{"compound": "LiCeO2", "space_group": "P21/c", "method": "r²SCAN+U", "G [GPa]": 54.8, "E-modulus [GPa]": 141, "Poisson's ratio": 0.29, "theoretical density [g/cc]": 5.85, "bulk modulus (K) [GPa]": 106, "A^U": 0.62}
{"compound": "MoCuSbO₆", "space_group": "P4₂nm", "method": "r²SCAN+U", "electron occupation of the 5p subshell per antimony atom": 1.0, "mean energy of the filled antimony 5p states measured from the valence band edge [eV]": -6.25, "electron occupation of the 2p subshell per oxygen atom": 5.0, "mean energy of the filled oxygen 2p states measured from the valence band edge [eV]": -4.06}
{"compound": "Ni₃Y₂Ge₄", "space_group": "Cmce", "method": "DFT-r2SCAN", "real dielectric function ε_1(633 nm)": -2.9, "ε″(633 nm)": 20}
{"compound": "GaMg₃Sr₄", "space_group": "P4/mmm", "method": "DFT-r2SCAN", "plasma energy [eV]": 3.79, "r.m.s. Fermi speed [×10⁵ m/s]": 5.14, "λ × ρ_0 [×10⁻¹⁶ Ω m²]": 19.5, "min. plasma freq. [eV]": 3.53, "plasma frequency along the direction where it is highest [eV]": 3.91, "best-axis ρλ [×10⁻¹⁶ Ω m²]": 18.1}
{"compound": "Bi₂GaIn₇", "space_group": "C2/c", "method": "r²SCAN+rVV10", "absolute value of the nuclear quadrupole coupling constant of bismuth [MHz]": 147, "position of the highest-frequency peak in the bismuth NQR spectrum [MHz]": 23.0}
{"compound": "BaCaZrSnO6", "space_group": "F-43m", "method": "DFT-r2SCAN", "formation enthalpy [eV per atom]": -2.96}
{"compound": "WVTi", "space_group": "P4/nmm", "method": "DFT-r2SCAN", "CIE L*": 79, "a*": 0.00, "CIE b*": 4, "CIELAB chroma C*": 4}
{"compound": "SnBaK₂Te₄", "space_group": "I4̄2m", "method": "r²SCAN+rVV10", "theoretical min. direct gap (incl. SOC) [eV]": 1.10}
{"compound": "Rb3K3MgBr8", "space_group": "R-3m", "method": "DFT-r2SCAN", "E_g (r2SCAN, no SOC) [eV]": 4.80}
{"compound": "NbC", "space_group": "P6₃/mmc", "method": "DFT-r2SCAN", "hyperbolic window width [eV]": 0.00, "average interband ε₂ between 800 and 2500 nm": 46}
{"compound": "BiYLa", "space_group": "I4/mmm", "method": "r²SCAN+rVV10", "plasma energy [eV]": 3.21, "r.m.s. Fermi speed [×10⁵ m/s]": 4.05, "λ × ρ_0 [×10⁻¹⁶ Ω m²]": 21.3, "min. plasma freq. [eV]": 1.85, "plasma frequency along the direction where it is highest [eV]": 3.71, "best-axis ρλ [×10⁻¹⁶ Ω m²]": 16.6}
{"compound": "MgTi3O6", "space_group": "R-3", "method": "r²SCAN+U", "ΔE_hull [meV/atom]": 79, "theoretical density [g/cc]": 4.03}